SiFCH₃* dissociation into SiCH₃* and F* on the Si-terminated C49-TiSi₂(021) surface (a < c < b) by rev-vdW-DF2 => Si-F bond length in the transition state (breaking bond) 2.01 Å, magnitude of the imaginary vibrational wavenumber at the saddle point, slab kept rigid 169 cm⁻¹, q<sub>Bader</sub>(ads) at the TS -0.49 e, change in forward activation energy on including zero-point energy -0.03 eV
splitting of adsorbed SiClF<sub>3</sub> into adsorbed SiClF<sub>2</sub> and one fluorine adatom on the silicon-terminated (210) face of HfSi (axis lengths b < c < a) by rev-vdW-DF2 (remark: DFT didn't follow the whole path) => Si-F bond length in the transition state (breaking bond) 1.66 Å, magnitude of the imaginary vibrational wavenumber at the saddle point, slab kept rigid 102 cm⁻¹, q<sub>Bader</sub>(ads) at the TS -0.29 e, change in forward activation energy on including zero-point energy -0.03 eV